## RuCp2 adsorbed on bare Pd(111), coverage 0.95 per nm², intact
r²SCAN+rVV10 results
remark: partly dissociated, with a bond stretched by over 18%
shortest Ru-Pd bond length between adsorbate and surface: 2.46 angstrom
shortest C-Pd bond length between adsorbate and surface: 2.09 angstrom
largest Ru-C bond length change upon adsorption: 2.202 angstrom
largest C-C bond length change, adsorbed minus free molecule: 0.067 angstrom
largest C-H bond length change upon adsorption: 0.019 angstrom